Within r2SCAN+rVV10, monoclinic CsHBrF in Pm, No. 6 is found to have an energy above the convex hull of 19 meV per atom, a cohesive energy (E_coh) of 3.22 eV per atom and a ρ of 3.86 g/cm^3.
Within r2SCAN, monoclinic CuPdLa2 in P2_1/m, No. 11 is found to have a reflectance trough wavelength of 450 nm and a reflectance at the dip minimum of 38 %.
Within r2SCAN+rVV10, tetragonal BiInCoLa2 in P4/mmm, No. 123 is found to have a stiffness coefficient c11 of 82.1 GPa, a stiffness coefficient c12 of 54.6 GPa, a stiffness coefficient c13 of 36.3 GPa, a stiffness coefficient c33 of 173 GPa, a stiffness coefficient c44 of 35.6 GPa and a stiffness coefficient c66 of 30.0 GPa.
Within r2SCAN+U+rVV10, MoO(HSO4)(SO4) in P21/c is found to have a total magnetic moment per atom of 0.0 μ_B/atom.
Within r2SCAN, Cs2Al2O(PO4)2 in P-1 is found to have an average atomic basin volume of cesium from Bader analysis of 37.0 Å³, an average atomic basin volume of aluminum from Bader analysis of 3.5 Å³, an average atomic basin volume of phosphorus from Bader analysis of 2.8 Å³ and an average atomic basin volume of oxygen from Bader analysis of 18.2 Å³.
Within r2SCAN, monoclinic HfCrCuS4 in P2_1/m, No. 11 is found to have a mean net atomic charge of Cu from Bader analysis of 0.58 e, a mean net atomic charge of Cr from Bader analysis of 1.39 e, a mean net atomic charge of Hf from Bader analysis of 2.17 e and a mean net atomic charge of S from Bader analysis of -1.03 e.
Within HSE06, Li6WN4 in P42/nmc is found to have a calculated band gap of 4.3 eV.
Within r2SCAN, SrGe2 in Pnma is found to have a 4s orbital population per Ge atom (occupied states) of 1.6, an occupied Ge 4s band center relative to the valence band maximum of -7.57 eV, a 4p orbital population per Ge atom (occupied states) of 3.0 and an occupied Ge 4p band center relative to the valence band maximum of -2.36 eV.
Within r2SCAN, monoclinic AuPd4Ba7 in Cm, No. 8 is found to have a worst-axis ρ0λ of 52.1 ×10⁻¹⁶ Ω m².
rhombohedral Al12Bi2Sr6O27 in R3, No. 146 was studied in r2SCAN, where its Pugh ratio (K/G) equals 1.77, its speed of longitudinal sound waves equals 6.03 km/s, its transverse sound velocity equals 3.42 km/s, its Debye sound velocity vD equals 3.80 km/s, its characteristic Debye temperature Θ equals 471 K and its minimum lattice contribution to the thermal conductivity equals 1.2 W/(m K).
Dy2(CO3)3 in I213 was studied in r2SCAN, where its dNN(C–O) equals 1.27 Å and its dNN(Dy–O) equals 2.34 Å.
trigonal ZrCs2F6 in P-3m1, No. 164 was studied in HSE06, where its calculated direct band gap equals 9.22 eV and its calculated Eg (with SOC) equals 9.18 eV.